First-principles data

r2SCAN meta-GGA predicts that Ca3SSe2 [Immm, no. 71] has a formation enthalpy of -2.37 eV/atom. HSE06 hybrid DFT gives GaCo2LiO4 [I-42m, no. 121] (remark: not the ground state) a formation enthalpy of -1.81 eV/atom.